| Formula | Symmetry | Case | Method | Result |
|---|---|---|---|---|
| RbSrCO3F | - | (11-20) film, about 8 Å thick, with Se for the outermost O | PBEsol | mean distance to the nearest neighbour 1.887 Å; height between the outermost atoms 8.829 Å; distance from a replaced site to the nearest atom of the rest of the film 1.883 Å |
| HfSn₂STe₂Se₃ | - | freestanding sheet | PBEsol | mean distance to the nearest neighbour 2.691 Å; height between the outermost atoms 3.764 Å; lattice constant a 3.690 Å; lattice constant b 20.54 Å; mean distance from Se to its 3 nearest neighbours 2.694 Å; mean distance from Te to its 3 nearest neighbours 2.943 Å |
| Ca₂WN₂ | C2/m | (010) face, 7.8 Å slab | PBE | mean distance to the nearest neighbour 2.117 Å; distance between the film's outermost nuclei 5.235 Å; shortest distance between two atoms 1.878 Å |
| 3R-TaS₂ | - | freestanding sheet, 2 layers thick | r2SCAN+D3(BJ) | mean distance to the nearest neighbour 2.468 Å; height between the outermost atoms 9.229 Å; mean spacing of the layers 6.123 Å |
| h-MgO | P63/mmc | (10-10) surface, 18.1 Å film | PBEsol | mean distance to the nearest neighbour 2.003 Å; distance between the film's outermost nuclei 16.09 Å; shortest distance between two atoms 1.966 Å |
| CdO | Fm3̄m | (001) face, 7.1 Å slab | r2SCAN | mean distance to the nearest neighbour 2.355 Å; distance between the film's outermost nuclei 4.734 Å; shortest distance between two atoms 2.347 Å |
| InSn₂ | P2₁ | (001) face, 9.0 Å slab | PBE | mean distance to the nearest neighbour 2.974 Å; distance between the film's outermost nuclei 7.651 Å; shortest distance between two atoms 2.950 Å |
| TiMoN₂ | P6̄m2 | (112̄0) face, 5.7 Å slab | PBEsol | mean distance to the nearest neighbour 2.032 Å; distance between the film's outermost nuclei 4.163 Å; shortest distance between two atoms 1.970 Å |
| GeSi₄C | Cm | (010) face, 3.6 Å slab | PBE | mean distance to the nearest neighbour 1.989 Å; distance between the film's outermost nuclei 2.805 Å; shortest distance between two atoms 1.788 Å |
| MnAs | Pnma | (100) surface, 8.1 Å film | PBEsol | mean distance to the nearest neighbour 2.410 Å; distance between the film's outermost nuclei 8.028 Å; shortest distance between two atoms 2.372 Å |
| B₂CTe | - | freestanding sheet | PBEsol | mean distance to the nearest neighbour 1.791 Å; height between the outermost atoms 3.108 Å; mean distance from Te to its 3 nearest neighbours 2.243 Å |
| ordered TiSi₀.₅Ge₁.₅ | C2 | (100) face, 8.7 Å slab | PBE | mean distance to the nearest neighbour 2.577 Å; distance between the film's outermost nuclei 7.018 Å; shortest distance between two atoms 2.540 Å |
| CoCu | P6̄m2 | (112̄0) face, 12.3 Å slab | PBEsol | mean distance to the nearest neighbour 2.389 Å; distance between the film's outermost nuclei 11.06 Å; shortest distance between two atoms 2.280 Å |
| Ca₂AgZn | Amm2 | (010) face, 4.0 Å slab | PBEsol | mean distance to the nearest neighbour 2.819 Å; distance between the film's outermost nuclei 2.425 Å; shortest distance between two atoms 2.599 Å |
| delta-GaSe | - | freestanding sheet, 2 layers thick | PBE+D3(BJ) | mean distance to the nearest neighbour 2.468 Å; height between the outermost atoms 12.79 Å; mean spacing of the layers 7.961 Å |
| WTiO₄ | Cmmm | (100) face, 13.3 Å slab | PBEsol | mean distance to the nearest neighbour 1.909 Å; distance between the film's outermost nuclei 12.85 Å; shortest distance between two atoms 1.794 Å |
| Hf3Ge2 | P4/mbm | (100) surface, 3.6 Å film | PBE | mean distance to the nearest neighbour 2.773 Å; distance between the film's outermost nuclei 2.097 Å; shortest distance between two atoms 2.664 Å |
| CoNiCu | Imm2 | (100) face, 3.7 Å slab | PBEsol | mean distance to the nearest neighbour 2.334 Å; distance between the film's outermost nuclei 2.471 Å; shortest distance between two atoms 2.145 Å |
| VF2 | P42/mnm | (001) surface, 4.9 Å film | PBE | mean distance to the nearest neighbour 2.028 Å; distance between the film's outermost nuclei 3.052 Å; shortest distance between two atoms 2.017 Å |
| SrCu2N2 | P2/m | (110) surface, 7.5 Å film | PBEsol | mean distance to the nearest neighbour 1.981 Å; distance between the film's outermost nuclei 5.315 Å; shortest distance between two atoms 1.806 Å |
| TaSiC₂ | R3m | (112̄0) face, 9.6 Å slab | PBE | mean distance to the nearest neighbour 1.916 Å; distance between the film's outermost nuclei 8.213 Å; shortest distance between two atoms 1.810 Å |
| TiGe₂O₆ | C2/c | (001) face, 10.5 Å slab | PBEsol | mean distance to the nearest neighbour 1.784 Å; distance between the film's outermost nuclei 10.02 Å; shortest distance between two atoms 1.735 Å |
| TiNiAl₂ | I4/mmm | (100) face, 4.3 Å slab | PBE | mean distance to the nearest neighbour 2.572 Å; distance between the film's outermost nuclei 2.688 Å; shortest distance between two atoms 2.507 Å |
| ZrPdSn | F4̄3m | (110) face, 8.9 Å slab | PBEsol | mean distance to the nearest neighbour 2.660 Å; distance between the film's outermost nuclei 6.998 Å; shortest distance between two atoms 2.607 Å |